crystal; case; theory; remark; result
a-InGaZnO (In:Ga:Zn = 2:1:1); "O atom (bonded to 1 In, 1 Ga and 1 Zn; 3.25 Å from the defect) at an O vacancy (charge +2; the missing O was bonded to 1 In, 1 Ga and 1 Zn; nearest metals Ga at 2.1 Å, Zn at 2.1 Å, In at 2.3 Å, In at 3.7 Å and In at 3.8 Å)"; HSE06 on r2SCAN geometries; "such values missed their lab check; a learned potential made the glass"; nuclear quadrupole coupling constant C_Q of ¹⁷O 5.85 MHz
a-InGaZnO (In:Ga:Zn = 1:1:2); "O atom (bonded to 2 In, 1 Ga and 1 Zn; 3.86 Å from the defect) at interstitial H (charge -1; as H on metal; nearest metals Zn at 1.7 Å, Zn at 1.7 Å, Zn at 2.7 Å, In at 2.9 Å and Zn at 3.0 Å)"; LAK on r2SCAN geometries; "such values missed their lab check; a learned potential made the glass; usually not the lowest form at this charge"; nuclear quadrupole coupling constant C_Q of ¹⁷O -2.86 MHz
non-crystalline InGaZnO₄; "O atom (bonded to 1 In, 2 Ga and 1 Zn; 3.54 Å from the defect) at interstitial H (charge +1; as a hydroxyl; nearest metals Ga at 2.3 Å, Ga at 2.4 Å, Zn at 2.6 Å, Zn at 2.6 Å and Ga at 2.9 Å)"; r²SCAN; "such values missed their lab check; a learned potential made the glass"; "nuclear quadrupole coupling constant C_Q of ¹⁷O -3.48 MHz; electric field gradient asymmetry parameter 0.56"
amorphous In-Zn oxide (In:Zn = 1:5); "O atom (bonded to 1 In and 3 Zn; 2.57 Å from the defect) at an O vacancy holding one H (charge +1; as H on metal; the missing O was bonded to 1 In and 3 Zn; nearest metals Zn at 1.9 Å, Zn at 2.0 Å, In at 2.4 Å, Zn at 2.8 Å and Zn at 3.1 Å)"; r²SCAN; "such values missed their lab check; a learned potential made the glass; the sign means little, as η is near 1"; "nuclear quadrupole coupling constant C_Q of ¹⁷O -2.54 MHz; electric field gradient asymmetry parameter 1"
amorphous InGaO_x (In/Ga = 1/5); "O atom (bonded to 2 In and 2 Ga; 3.90 Å from the defect) at interstitial H (charge +1; as a hydroxyl; nearest metals In at 2.4 Å, Ga at 2.5 Å, In at 2.6 Å, Ga at 3.0 Å and Ga at 3.4 Å)"; HSE06 on r2SCAN geometries; "such values missed their lab check; a learned potential made the glass"; nuclear quadrupole coupling constant C_Q of ¹⁷O 2.81 MHz
amorphous In-Ga-Zn oxide (In:Ga:Zn = 1:3:2); "O atom (bonded to 1 In and 2 Ga; 1.63 Å from the defect) at an O vacancy holding two H (charge +2; as one H on metal and a hydroxyl; the missing O was bonded to 2 In and 1 Ga; nearest metals Ga at 1.9 Å, In at 2.1 Å, In at 2.2 Å, Ga at 3.2 Å and Ga at 3.2 Å)"; LAK on r2SCAN geometries; "such values missed their lab check; a learned potential made the glass"; nuclear quadrupole coupling constant C_Q of ¹⁷O 3.71 MHz
amorphous Ga2O3; O atom (bonded to 3 Ga at 1.87 to 1.91 Å) (the lower in coupling of 2 such), defect-free, quenched sample 4; HSE06 on r2SCAN geometries; "such values missed their lab check; a learned potential made the glass"; nuclear quadrupole coupling constant C_Q of ¹⁷O 5.25 MHz
a-InGaZnO (In:Ga:Zn = 1:4:1); "O atom (neighbours Ga at 1.86 Å (which has 5 O), Ga at 1.93 Å (4 O), Ga at 1.99 Å (4 O), Zn at 2.38 Å (5 O); 2.2 Å from the defect) at an O vacancy holding one H (charge +1; as H on metal; the missing O was bonded to 3 Ga; nearest metals Ga at 1.8 Å, Ga at 2.0 Å, Ga at 2.2 Å, Ga at 3.1 Å and Zn at 3.1 Å)"; LAK on r2SCAN geometries; "such values missed their lab check; a learned potential made the glass"; "nuclear quadrupole coupling constant C_Q of ¹⁷O 5.14 MHz; electric field gradient asymmetry parameter 0.26"
amorphous InZnO_x (In/Zn = 1/2); "O atom (bonded to 1 In and 3 Zn; 3.92 Å from the defect) at interstitial H (charge +1; as a hydroxyl; nearest metals Zn at 2.5 Å, Zn at 2.6 Å, In at 2.6 Å, In at 2.6 Å and Zn at 2.8 Å)"; r²SCAN; "such values missed their lab check; a learned potential made the glass"; "nuclear quadrupole coupling constant C_Q of ¹⁷O 1.84 MHz; electric field gradient asymmetry parameter 0.43"
amorphous In-Ga-Zn oxide (In:Ga:Zn = 3:1:2); O atom (bonded to 2 In and 1 Zn at 1.96 to 2.34 Å), defect-free, quenched sample 3; r2SCAN with semicore states; "such values missed their lab check; a learned potential made the glass; the sign means little, as η is near 1"; nuclear quadrupole coupling constant C_Q of ¹⁷O -4.73 MHz
amorphous InZnO_x (In/Zn = 1/3); "O atom (bonded to 1 In and 3 Zn; 2.51 Å from the defect) at an O vacancy holding one H (charge -1; as H on metal; the missing O was bonded to 1 In and 3 Zn; nearest metals In at 1.4 Å, Zn at 1.8 Å, Zn at 2.1 Å, Zn at 2.7 Å and Zn at 3.3 Å)"; HSE06 on r2SCAN geometries; "such values missed their lab check; a learned potential made the glass; it may ionize in a larger cell; metals trap two of the electrons, and in HSE06 such forms are almost never as stable as charge +1"; nuclear quadrupole coupling constant C_Q of ¹⁷O -1.25 MHz
amorphous InGaO_x (In/Ga = 3/1); "O atom (bonded to 2 In and 2 Ga; to 3 In and 1 Ga without the defect; 2.39 Å from the defect) at interstitial H (charge -1; as H on metal; nearest metals In at 1.7 Å, Ga at 2.3 Å, In at 3.0 Å, Ga at 3.2 Å and Ga at 3.2 Å)"; LAK on r2SCAN geometries; "such values missed their lab check; a learned potential made the glass; the structure isn't a minimum in HSE06; usually not the lowest form at this charge; includes a lasting rearrangement of the glass"; nuclear quadrupole coupling constant C_Q of ¹⁷O -1.94 MHz
amorphous In-Zn oxide (In:Zn = 1:1); O atom (bonded to 2 In and 2 Zn at 1.95 to 2.23 Å), defect-free, quenched sample 1; r2SCAN with semicore states; "such values missed their lab check; a learned potential made the glass"; nuclear quadrupole coupling constant C_Q of ¹⁷O -1.96 MHz
amorphous In-Ga oxide (In:Ga = 1:1); O atom (bonded to 3 In at 2.07 to 2.28 Å), defect-free, quenched sample 2; r2SCAN with semicore states; "such values missed their lab check; a learned potential made the glass"; nuclear quadrupole coupling constant C_Q of ¹⁷O 4.00 MHz
amorphous GaZnO_x (Ga/Zn = 1/2); O atom (bonded to 1 Ga and 3 Zn at 1.82 to 2.40 Å), defect-free quenched configuration #1; r2SCAN with semicore states; "such values missed their lab check; a learned potential made the glass"; nuclear quadrupole coupling constant C_Q of ¹⁷O 3.45 MHz
a-InGaZnO (In:Ga:Zn = 4:1:1); "O atom (bonded to 1 In, 2 Ga and 1 Zn; 3.03 Å from the defect) at an O vacancy (charge +2; the missing O was bonded to 1 In, 1 Ga and 2 Zn; nearest metals In at 2.3 Å, Zn at 2.4 Å, Zn at 2.5 Å, Ga at 3.1 Å and Zn at 3.2 Å)"; HSE06 on r2SCAN geometries; "such values missed their lab check; a learned potential made the glass; includes a lasting rearrangement of the glass"; nuclear quadrupole coupling constant C_Q of ¹⁷O 4.34 MHz
a-InGaZnO (In:Ga:Zn = 5:1:3); "O atom (bonded to 2 In and 1 Ga; 2.76 Å from the defect) at interstitial H (charge +1; as a hydroxyl; nearest metals Zn at 2.2 Å, Ga at 2.5 Å, In at 2.7 Å, In at 2.7 Å and In at 2.7 Å)"; r²SCAN; "such values missed their lab check; a learned potential made the glass; the structure isn't a minimum in HSE06"; "nuclear quadrupole coupling constant C_Q of ¹⁷O 5.43 MHz; electric field gradient asymmetry parameter 0.59"
amorphous In-Ga-Zn oxide (In:Ga:Zn = 1:2:1); "O atom (bonded to 2 Ga and 1 Zn; 2.52 Å from the defect) at interstitial H (charge -1; as a hydroxyl; nearest metals Ga at 2.3 Å, Zn at 2.3 Å, In at 2.6 Å, Ga at 2.8 Å and Ga at 3.0 Å)"; HSE06 on r2SCAN geometries; "such values missed their lab check; a learned potential made the glass; it may ionize in a larger cell; metals trap two of the electrons, and in HSE06 such forms are almost never as stable as charge +1"; nuclear quadrupole coupling constant C_Q of ¹⁷O 5.94 MHz
non-crystalline In₂O₃; O atom (bonded to 4 In at 2.12 to 2.30 Å), defect-free quenched configuration #3; HSE06 on r2SCAN geometries; "such values missed their lab check; a learned potential made the glass"; nuclear quadrupole coupling constant C_Q of ¹⁷O -1.88 MHz
a-InGaZnO (In:Ga:Zn = 5:1:6); O atom (bonded to 2 In, 1 Ga and 1 Zn at 1.87 to 2.30 Å), defect-free quenched configuration #4; LAK on r2SCAN geometries; "such values missed their lab check; a learned potential made the glass"; nuclear quadrupole coupling constant C_Q of ¹⁷O -2.48 MHz
a-InGaZnO (In:Ga:Zn = 2:1:3); "O atom (bonded to 2 In, 1 Ga and 1 Zn; 3.18 Å from the defect) at interstitial H (charge -1; as H on metal; nearest metals In at 1.7 Å, Ga at 2.6 Å, Zn at 2.7 Å, Ga at 2.8 Å and Zn at 3.1 Å)"; LAK on r2SCAN geometries; "such values missed their lab check; a learned potential made the glass; usually not the lowest form at this charge; includes a lasting rearrangement of the glass"; nuclear quadrupole coupling constant C_Q of ¹⁷O -2.29 MHz
a-InGaZnO (In:Ga:Zn = 2:2:1); O atom (bonded to 2 In and 1 Ga at 1.85 to 2.19 Å), defect-free quenched configuration #1; r²SCAN; "such values missed their lab check; a learned potential made the glass"; "nuclear quadrupole coupling constant C_Q of ¹⁷O 3.47 MHz; electric field gradient asymmetry parameter 0.74"
amorphous In-Ga-Zn oxide (In:Ga:Zn = 1:3:6); "O atom (bonded to 1 In, 1 Ga and 2 Zn; 3.66 Å from the defect) at an O vacancy (charge +2; the missing O was bonded to 4 Zn; nearest metals Zn at 2.2 Å, Zn at 2.3 Å, Zn at 2.5 Å, Zn at 2.6 Å and Zn at 2.7 Å)"; r²SCAN; "such values missed their lab check; a learned potential made the glass"; "nuclear quadrupole coupling constant C_Q of ¹⁷O 2.50 MHz; electric field gradient asymmetry parameter 0.68"
a-InGaZnO (In:Ga:Zn = 3:2:1); "O atom (bonded to 2 In and 1 Ga; 3.44 Å from the defect) at interstitial H (charge -1; as H on metal; nearest metals Ga at 1.6 Å, In at 2.5 Å, In at 2.7 Å, Ga at 3.2 Å and Ga at 3.3 Å)"; HSE06 on r2SCAN geometries; "such values missed their lab check; a learned potential made the glass; usually not the lowest form at this charge; includes a lasting rearrangement of the glass"; nuclear quadrupole coupling constant C_Q of ¹⁷O 5.60 MHz